sinoite (N$_{2}$OSi$_{2}$), Ag$_\text{i}$ defect, using elemental reference phases for the atomic chemical potentials; r2SCAN with HSE06 band edges (remark: a lower state may be missing; not checked against measurements); defect formation energy with E$_{F}$ halfway between the VBM and CBM: 2.51 eV; most stable charge state with the Fermi level at midgap: 1 e
α-Al$_{2}$O$_{3}$ [R$\bar{3}$c], P$_\text{Al}$ defect, using elemental reference phases for the atomic chemical potentials; rev-vdW-DF2 with HSE06 band edges (remark: not checked against measurements); defect formation energy with E$_{F}$ halfway between the VBM and CBM: 6.20 eV; most stable charge state with the Fermi level at midgap: 2 e
rutile F$_{2}$Mg, O$_\text{F}$ defect, using elemental reference phases for the atomic chemical potentials; DFT-HSE06 (remark: not checked against measurements); defect formation energy with E$_{F}$ halfway between the VBM and CBM: 3.96 eV; most stable charge state with the Fermi level at midgap: 0.00 e; defect formation energy at the valence band maximum (q = +1): 2.60 eV; defect formation energy at the valence band maximum (q = 0): 3.96 eV; defect formation energy at the valence band maximum (q = -1): 9.14 eV
zinc-blende InP [F-43m], interstitial Na, with the pure elements as reservoirs; rev-vdW-DF2 with HSE06 band edges (remark: a lower state may be missing; not checked against measurements); defect formation energy with E$_{F}$ halfway between the VBM and CBM: 0.17 eV; most stable charge state with the Fermi level at midgap: 1 e
ferroelectric orthorhombic HfO$_{2}$, Cd$_\text{Hf}$ defect, using elemental reference phases for the atomic chemical potentials; DFT-HSE06 (remark: a hybrid suits this metal reservoir poorly; not checked against measurements); defect formation energy with E$_{F}$ halfway between the VBM and CBM: 7.65 eV; most stable charge state with the Fermi level at midgap: -2 e; defect formation energy at the valence band maximum (q = 0): 11.38 eV; defect formation energy at the valence band maximum (q = -2): 13.73 eV
rutile O$_{2}$Sn [P4$_{2}$/mnm], Ce$_\text{Sn}$ defect, using elemental reference phases for the atomic chemical potentials; DFT-HSE06 (remark: a hybrid suits this metal reservoir poorly; not checked against measurements); defect formation energy with E$_{F}$ halfway between the VBM and CBM: -4.79 eV; most stable charge state with the Fermi level at midgap: 0.00 e; defect formation energy at the valence band maximum (q = 0): -4.79 eV
InN, H$_\text{N}$ defect, using elemental reference phases for the atomic chemical potentials; rev-vdW-DF2 with HSE06 band edges (remark: an unsure finite-size correction; not checked against measurements); defect formation energy with E$_{F}$ halfway between the VBM and CBM: -0.09 eV; most stable charge state with the Fermi level at midgap: 2 e
AsGa, Co$_\text{i}$ defect, using elemental reference phases for the atomic chemical potentials; r2SCAN with HSE06 band edges (remark: a lower state may be missing; not checked against measurements); defect formation energy with E$_{F}$ halfway between the VBM and CBM: 1.90 eV; most stable charge state with the Fermi level at midgap: 1 e